Simulation summary

| formula | symmetry | system | method | remark | formation energy E_f [eV] |
|---|---|---|---|---|---|
| RbMnO6I | P312 | neutral H interstitial, 27-atom cell, from the pure elements | HSE06 | doubtful: it includes the strain energy of another functional's geometry | 0.07 |
| orthorhombic VW3N4 | Pmm2 | neutral W vacancy (Vac_{W}) (site 2 of 3), 32-atom cell, from the pure elements | PET-OMat-S (machine-learned potential) | - | -1.44 |
| rhombohedral RhPt3Al4 | R3 | neutral Rh-on-Pt antisite defect (Rh_{Pt}), 32-atom cell, from the pure elements | SevenNet-0 (machine-learned potential) | - | -0.10 |
| orthorhombic TiIrSi | Pnma | neutral Ir-on-Si antisite defect (Ir_{Si}), 24-atom cell, from the pure elements | HSE06 | doubtful: it includes the strain energy of another functional's geometry | 2.19 |
| hexagonal Ba4Rh2AuZn | P-6m2 | neutral Au vacancy (V_{Au}), 32-atom cell, from the pure elements | PBEsol | - | 1.28 |
| hexagonal Ta2Nb2MoP5 | P-6m2 | neutral Mo self-interstitial (Mo_{i}), 30-atom cell, from the pure elements | r2SCAN | - | 6.33 |
| rhombohedral KNa2ScI6 | R3 | neutral I vacancy (V_{I}) (site 2 of 2), 30-atom cell, from the pure elements | r2SCAN+D3(BJ) | doubtful: it includes the strain energy of another functional's geometry | 3.23 |
| tetragonal AgCu2I4 | I-4 | neutral Ag-on-Cu antisite defect (Ag_{Cu}) (site 1 of 2), 35-atom cell, from the pure elements | vdW-DF2 | doubtful: it includes the strain energy of another functional's geometry | 0.29 |
| orthorhombic LiTiNO | Pmmn | neutral O vacancy (V_{O}), 32-atom cell, from the pure elements | SevenNet-0+D3(BJ) (machine-learned potential) | - | 5.71 |
| tetragonal Ti2CuSn | P4/mmm | neutral Ti-on-Sn antisite defect (Ti_{Sn}), 32-atom cell, from the pure elements | SOGGA11 | doubtful: it includes the strain energy of another functional's geometry | 1.60 |
| trigonal Nb4Mo5 | P-3m1 | neutral Mo vacancy (V_{Mo}) (next to 1 Mo and 7 Nb), 36-atom cell, Nb-rich | SCAN+rVV10 | doubtful: it includes the strain energy of another functional's geometry | 3.12 |
| orthorhombic CdPtRh2O6 | Cmmm | neutral Rh vacancy (V_{Rh}), 30-atom cell, from the pure elements | HSE06 | doubtful: it includes the strain energy of another functional's geometry | 6.52 |